First-principles data

Calculations on Pd<sub>5</sub>SZn [P4/mmm] with r²SCAN yield a ratio of the second-greatest to the greatest of the three principal plasma energies of 0.83, a share of sunlight that a flat surface absorbs of 37 %, a transmittance of daylight through a film 10 nm thick of 22 %, a plasmonic quality −ε1/ε2 at 633 nm of 0.42, a reflectance at 633 nm of 64 % and a contrast of the reflectance between polarisations at 633 nm of 8 points. With r²SCAN, we obtain for Bi2GaO5 [Cmc21] (wavelength: 555, thickness: 200) (remark: only rough, in a semimetal) a ratio of the second-greatest to the greatest of the three principal plasma energies of 0.64. Calculations on Ca6MgNiPt [Immm] with r²SCAN yield a ratio of the second-greatest to the greatest of the three principal plasma energies of 0.92, a share of sunlight that a flat surface absorbs of 33 %, a transmittance of daylight through a film 10 nm thick of 46 %, a plasmonic quality −ε1/ε2 at 633 nm of 0.97, a reflectance at 633 nm of 67 % and a contrast of the reflectance between polarisations at 633 nm of 4 points. With r²SCAN+D4, we obtain for Cl<sub>2</sub>LiNY<sub>2</sub> [P-3m1] a ratio of the second-greatest to the greatest of the three principal plasma energies of 1 and a share of sunlight that a flat surface absorbs of 55 %.